First-principles data

AsS2 in P21, electrons as charge carriers; r2SCAN with spin–orbit coupling; Seebeck coefficient at 300 K (doping 1e+18 per cm³): -484 μV/K; Seebeck coefficient at 300 K (doping 1e+19 per cm³): -289 μV/K; Seebeck coefficient at 300 K (doping 1e+20 per cm³): -124 μV/K; Seebeck coefficient at 300 K (doping 1e+21 per cm³): -34 μV/K
BaSn3O4 in P-62c, at 300 kelvin; r2SCAN; median speed (heat carriers along the best direction): 2.0 km/s; median lifetime (heat carriers along the best direction): 13 ps